{"compound": "Sr2ZnMoO6", "space_group": "I4/m", "system": "(001) surface", "method": "r2SCAN+rVV10", "remark": "about 1.2 eV more on a face of like energy", "semilocal IP [eV]": 4.45, "electron affinity (semilocal DFT) [eV]": 1.97}